DFT results

Calculations on MgZnAsI in R-3m (temperature: 300) with Boltzmann equation in PET-MAD, on a structure that the potential relaxed and DFT didn't yield a MLIP-BTE ⟨κ_lat⟩ at 300 K of 1.70 W/m-K, a phonon thermal conductivity in the direction of highest conductivity at 300 K from Boltzmann transport calculations with an ML potential of 2.28 W/m-K, an isotropic average of κl at 300 K in the absence of isotopic disorder (MLFF-based Boltzmann transport calculation) of 1.70 W/m-K, a mean frequency-normalised phonon linewidth at 300 K from MLIP-based Boltzmann transport of 5.19 %, a wave-like tunneling fraction of κL at 300 K from the Boltzmann transport equation with a machine learning potential of 11.66 % and a proportion of heat-carrying phonon scattering due to 4-phonon interactions at 300 K (Peierls-Boltzmann equation, machine-learning force field) of 7.3 %.

With DFT-r2SCAN, we obtain for Ba4SrTiNb2O12 in R-3m, #166 an average volume per atom of 14.9 A^3/atom.

With DFT-r2SCAN, we obtain for NiCo3O7 in P-1, #2 an average volume per atom of 8.7 A^3/atom.

Calculations on Rb3LiF4 in R-3c with r²SCAN+rVV10 yield a G of 16 GPa and a Young modulus of 42 GPa.